Compound  Symmetry  System  Theory  Remark  Result
Al6Cu5Ni  Cmmm, no. 65  (010) surface plane, 18.5 Å film  v2-sregTM  -  DOS near EF (about ±0.2 eV) 0.218 states/eV per atom
Pd2TiZn3  P4mm, no. 99  (110) surface plane, 4.5 Å film  DFT-LDA  -  DOS near EF (about ±0.2 eV) 0.868 states/eV per atom; maximum atom-resolved spin moment 0.247 μB
AgAuCuSn  -  (010) thin film, about 9 Å thick (on the ordered crystal's own axes), with Ni for the outermost Ag  r2SCAN meta-GGA  -  DOS near EF (about ±0.2 eV) 0.415 states/eV per atom
Pt3Ru  -  (110) thin film, about 10 Å thick ({100} on the underlying cubic axes), with Pd for the outermost Pt  GGA-PBEsol  -  DOS near EF (about ±0.2 eV) 1.224 states/eV per atom; spin polarisation near the Fermi level 6.41 %; maximum atom-resolved spin moment 0.541 μB
SSb2Sc3  P-3m1, no. 164  -  DFT-LDA  -  DOS near EF (about ±0.2 eV) 0.365 states/eV per atom
Pd2SbSn4  R-3m, no. 166  (0001) surface plane, 9.5 Å film  r²SCAN+SOC  -  DOS near EF (about ±0.2 eV) 0.469 states/eV per atom
HfPt2ScSr  I-4m2, no. 119  (100) surface plane, 6.8 Å film  r2SCAN meta-GGA  -  DOS near EF (about ±0.2 eV) 0.864 states/eV per atom
C2CrTa  P4/mmm, no. 123  (110) surface plane, 6.5 Å film  r²SCAN+SOC  -  DOS near EF (about ±0.2 eV) 0.501 states/eV per atom; maximum atom-resolved spin moment 2.647 μB; largest absolute orbital contribution to an atom's magnetic moment 0.009 μB
IrTa4  I4/m, no. 87  (100) surface plane, 10.7 Å film  BEEF-vdW  -  DOS near EF (about ±0.2 eV) 0.947 states/eV per atom
BPt2Yb  P6_222, no. 180  (11-20) surface plane, 3.6 Å film  HSE06 hybrid DFT  doubtful  DOS near EF (about ±0.2 eV) 0.254 states/eV per atom
ordered PtS1.25Te0.75  Pm, no. 6  two-dimensional crystal, 2 layers  r²SCAN+D3(BJ)  -  DOS near EF (about ±0.2 eV) 0.128 states/eV per atom
CsBH4  -  (001) film, about 14 Å thick (on the ordered crystal's own axes), with Br for the outermost H  GGA-PBEsol  -  DOS near EF (about ±0.2 eV) 0.216 states/eV per atom
Sc2HfP2  P4/mbm  (101) surface, 12.7 Å film  r2SCAN meta-GGA  -  DOS near EF (about ±0.2 eV) 0.771 states/eV per atom
Mo2Nb  I4/mmm, no. 139  (110) surface plane, 13.4 Å film  r2SCAN meta-GGA  -  DOS near EF (about ±0.2 eV) 0.636 states/eV per atom
CuPt4  I4/m, no. 87  (110) surface plane, 12.9 Å film  GGA-PBEsol  -  DOS near EF (about ±0.2 eV) 1.370 states/eV per atom
Ca3Mg4Sc  P4/mmm, no. 123  (110) surface plane, 10.7 Å film  HSE06 hybrid DFT  -  DOS near EF (about ±0.2 eV) 0.726 states/eV per atom
GdPd2Si  Pnma  (001) surface, 8.3 Å film  HISS  -  DOS near EF (about ±0.2 eV) 0.315 states/eV per atom; spin polarisation near the Fermi level 21.47 %; maximum atom-resolved spin moment 7.170 μB
AlCr4  I4/m, no. 87  (110) surface plane, 13.6 Å film  r2SCAN meta-GGA  -  DOS near EF (about ±0.2 eV) 0.583 states/eV per atom
CoSi4Ti  R-3m, no. 166  -  HSEsol  -  DOS near EF (about ±0.2 eV) 0.228 states/eV per atom
RaCrS2  -  (001) film, about 9 Å thick (on the ordered crystal's own axes), with O for the outermost S  GGA-PBEsol  -  DOS near EF (about ±0.2 eV) 0.501 states/eV per atom; spin polarisation near the Fermi level 37.88 %
CaCo2NSi2  I4/mmm, no. 139  (100) surface plane, 7.4 Å film  r²SCAN+rVV10  -  DOS near EF (about ±0.2 eV) 0.536 states/eV per atom
PdTa  P4/mmm, no. 123  (110) surface plane, 7.9 Å film  LDA (VWN)  -  DOS near EF (about ±0.2 eV) 1.201 states/eV per atom
Al6Au3Co  P3m1, no. 156  (11-20) surface plane, 8.5 Å film  r2SCAN meta-GGA  -  DOS near EF (about ±0.2 eV) 0.289 states/eV per atom
Al4Mg5Zn4  I4/m, no. 87  (101) surface plane, 3.8 Å film  r2SCAN meta-GGA  doubtful  DOS near EF (about ±0.2 eV) 0.481 states/eV per atom
GeNiPd  P-62m, no. 189  (10-10) surface plane, 10.8 Å film  r²SCAN+rVV10  -  DOS near EF (about ±0.2 eV) 0.416 states/eV per atom
Heusler MnRu2Ga  Fm-3m  (110) surface, 6.3 Å film  r2SCAN meta-GGA  not the ground state  DOS near EF (about ±0.2 eV) 0.690 states/eV per atom; spin polarisation near the Fermi level 54.59 %; maximum atom-resolved spin moment 3.858 μB
LaRhGa  -  (10-10) film, about 12 Å thick (on the ordered crystal's own axes), with Zr for the outermost La  HSE06 hybrid DFT  -  DOS near EF (about ±0.2 eV) 0.485 states/eV per atom
IrSc5Zn4  P4/mmm, no. 123  -  HSE06 hybrid DFT  -  DOS near EF (about ±0.2 eV) 0.507 states/eV per atom
CaCu4Zn4  I4/m, no. 87  (101) surface plane, 7.6 Å film  vdW-DF-cx  doubtful  DOS near EF (about ±0.2 eV) 0.418 states/eV per atom
Hf2P2Pd  P6_3/mmc, no. 194  -  GGA-PBEsol  -  DOS near EF (about ±0.2 eV) 0.161 states/eV per atom; isotropic shear modulus μ (Hill approximation) 64.76 GPa; polycrystalline Young's modulus (Hill) 172.6 GPa; C11 272.3 GPa; C12 182.8 GPa; C13 118.0 GPa
IrPt  -  (001) thin film, about 8 Å thick  HISS  -  DOS near EF (about ±0.2 eV) 0.812 states/eV per atom
InLi2Mg  Fm-3m, no. 225  (110) surface plane, 9.4 Å film  rMS-RPBEl  -  DOS near EF (about ±0.2 eV) 0.451 states/eV per atom